DFT-r2SCAN predicts that Ag2 Cd1 Se2 Te2 Ti1 (Fmm2) has a hole mass (harmonic mean over directions) of 0.663 m_e.
DFT-HSE06 gives Cu7 Te1 (Fm-3m) a calculated band gap of 0.00 eV.
DFT-r2SCAN gives Ga2Al3Se8 (C2/m) a mean distance from the Se site to its first shell of neighbours of 2.519 Å.
DFT-PBEsol predicts that Cd1 F6 Ga1 (R-3) has an energy of formation of -2.03 eV/atom.
DFT-HSE06 predicts that MgHg2Te3 (Imm2) (at 6 GPa) has a calculated band gap of 1.36 eV.
DFT-r2SCAN gives As1 Ca1 La1 S1 (R3m) a volume of 26.9 Å³/atom.
DFT-PBEsol gives Ta1 W3 (Pmm2) a shear modulus (Hill average) of 108.2 GPa, a Young's modulus (Hill average) of 288.3 GPa, a Poisson's ratio (Hill average) of 0.332, a longitudinal speed of sound in a polycrystal of 4.816 km/s, a transverse speed of sound in a polycrystal of 2.416 km/s and an elastic Debye temperature of 317.5 K.
r2SCAN+D3(BJ) gives Cd1 Mg2 O1 S2 (Cm) (remark: doubtful) a mean electronic relative permittivity of 4.368 and a long-wavelength refractive index (mean over directions) of 2.090.
WC gives Cs2 Te5 (C2/m) a calculated smallest direct gap of 0.690 eV.
DFT-PBEsol gives NaLiS (F-43m) a volume of 19.4 Å³/atom.
BEEF-vdW predicts that Al5 N2 P3 (R3m) (remark: doubtful: the gap is so narrow that the bands may be crossed or inverted) has a calculated band gap of 0.04 eV.
DFT-PBEsol predicts that BaPtCuZn (R3m) has a resistivity times mean free path, ρλ (in the basal plane) of 15.49 10⁻¹⁶ Ω m², a resistivity times mean free path, ρλ (along c) of 35.39 10⁻¹⁶ Ω m², a Poisson's ratio (Hill average) of 0.324, a longitudinal speed of sound in a polycrystal of 3.337 km/s, a transverse speed of sound in a polycrystal of 1.702 km/s and an elastic Debye temperature of 201.7 K.
PBEsol+DMFT gives Co6 Ge3 Ti1 Zr2 (Immm) a largest lasting moment of a d shell in the paramagnet of 0.525 μB, a largest instantaneous moment of a d shell of 1.567 μB and a mass enhancement of the quasiparticles of 1.966.
Experimentally, O4 Si1 Zn2 (willemite, R-3) has a Debye temperature of 815 K (298 K, calorimetric, effective value from heat capacity at room temperature). DFT-PBEsol gives O4 Si1 Zn2 (I-42m) an elastic Debye temperature of 417.3 K.
r2SCAN+D3(BJ) gives Bi3 O2 S3 (I4/mmm) (uniaxial ε_[100] = +3%, ε_⊥ = 0) a mean distance to the nearest neighbour of 2.407 Å, a shortest distance from O to its first shell of neighbours of 2.334 Å and a longest distance from O to its first shell of neighbours of 2.370 Å.
rVV10 gives Fe2 Ga2 S5 (P-3m1) (uniaxial strain ∥ [11-20]: +2.4%) (remark: not the ground state) a density of states within about 0.2 eV of the Fermi level of 0.698 states/eV per atom, a spin polarisation near the Fermi level of -55.62 %, a largest spin moment on one atom of 3.171 μB, an energy relative to the unstrained cell of 1.620 meV/atom and a uniaxial stress, positive in tension of 1.305 GPa.
Experimentally, unstrained Ga2 Se3 (β, Cc) has a band gap of 2.04 eV (77 K, indirect, electroabsorption). DFT-HSE06 gives Ga2 Se3 (I41md) ((001)-plane biaxial strain: +1.2%) a calculated band gap of 2.75 eV.
DFT-PBEsol gives Zn3In2O6 (R3m) a volume of 12.7 Å³/atom.
DFT-HSE06 gives Ti3ReCo2 (P4/mmm) a volume of 13.6 Å³/atom.
r2SCAN50 predicts that YScGe2O7 (C2) has a calculated smallest direct gap of 9.415 eV.
DFT-r2SCAN predicts that CdHg3Te3Se (Cm) has a density of 7.212 g/cm³, a mean distance to the nearest neighbour of 2.744 Å, a lattice constant a of 9.157 Å, a lattice constant b of 9.150 Å, a lattice constant c of 7.918 Å and a β of the conventional cell of 125.3 °.
PET-OMat-S (machine-learned potential) gives Sc2S2Te (P-3m1) a volume of 23.1 Å³/atom.
rVV10 gives F1 Li1 O3 S1 (C2/m) a lowest optical phonon at the zone centre (negative if imaginary) of 10.25 cm⁻¹.
DFT-r2SCAN predicts that Cs4 Se1 Te1 (P4/mmm) has a lowest optical phonon at the zone centre (negative if imaginary) of 38.23 cm⁻¹.